Simulation summary

GaN, fluorine at an interstitial site, q = +1 | r²SCAN (remark: such values missed their lab check) | initial-state N 1s core-level binding energy shift relative to the pristine crystal for an atom 1.5 Å from the defect center 2.65 eV | initial-state N 1s core-level binding energy shift relative to the pristine crystal for an atom 2.5 Å from the defect center 0.29 eV | initial-state N 1s core-level binding energy shift relative to the pristine crystal for an atom 2.6 Å from the defect center 0.29 eV | initial-state N 1s core-level binding energy shift relative to the pristine crystal for an atom 2.8 Å from the defect center 0.44 eV | initial-state N 1s core-level binding energy shift relative to the pristine crystal for an atom 2.9 Å from the defect center 0.45 eV | initial-state N 1s core-level binding energy shift relative to the pristine crystal for an atom 3.0 Å from the defect center 0.49 eV
sinoite (Si2N2O), carbon-vacancy pair (C_N–Vac_O), q = +1 | r²SCAN (remark: such values missed their lab check) | initial-state N 1s core-level binding energy shift relative to the pristine crystal for an atom 3.8 Å from the defect center 1.71 eV | initial-state O 1s core-level binding energy shift relative to the pristine crystal for an atom 3.9 Å from the defect center 0.23 eV | initial-state O 1s core-level binding energy shift relative to the pristine crystal for an atom 4.0 Å from the defect center 0.20 eV | initial-state N 1s core-level binding energy shift relative to the pristine crystal for an atom 4.0 Å from the defect center 1.59 eV | initial-state N 1s core-level binding energy shift relative to the pristine crystal for an atom 4.1 Å from the defect center 1.59 eV
beta-Si3N4 (P63/m), Mg on Si's site next to a vacancy of N, charge -1, on the N site with 3 Si at 1.73 Å | r²SCAN (remark: such values missed their lab check) | initial-state N 1s core-level binding energy shift relative to the pristine crystal for an atom 2.3 Å from the defect center -1.89 eV | N 1s ΔBE (initial state, defective minus perfect crystal, 2-atom average at 2.4 Å from the defect center) -2.14 eV | initial-state N 1s core-level binding energy shift relative to the pristine crystal for an atom 2.6 Å from the defect center 0.03 eV | N 1s ΔBE (initial state, defective minus perfect crystal, 2-atom average at 3.0 Å from the defect center) -0.29 eV | N 1s ΔBE (initial state, defective minus perfect crystal, 2-atom average at 3.1 Å from the defect center) -0.19 eV | N 1s ΔBE (initial state, defective minus perfect crystal, 2-atom average at 3.4 Å from the defect center) -0.15 eV
wurtzite AlN (P63mc), interstitial N next to interstitial N, charge -2 | r²SCAN (remark: such values missed their lab check) | initial-state N 1s core-level binding-energy shift relative to the perfect crystal (single atom 1.3 Å from the defect center, lower value of the 2 inequivalent sites at that distance) -1.20 eV | initial-state chemical shift of the nitrogen 1s binding energy, referenced to the perfect lattice, for the atom with the higher value of 2 distinct kinds lying 1.3 Å from the centre of the defect -0.82 eV | initial-state N 1s core-level binding energy shift relative to the pristine crystal for an atom 1.7 Å from the defect center -1.28 eV | N 1s ΔBE (initial state, defective minus perfect crystal, 2-atom average at 2.6 Å from the defect center) -1.31 eV | initial-state N 1s core-level binding energy shift relative to the pristine crystal for an atom 2.8 Å from the defect center -0.67 eV | initial-state N 1s core-level binding energy shift relative to the pristine crystal for an atom 3.1 Å from the defect center -1.67 eV